Calculated properties

compound  space group  method  calculated energy gap [eV]
monoclinic Rh₂VTe₄  C2/m, no. 12  DFT (r2SCAN)  0.00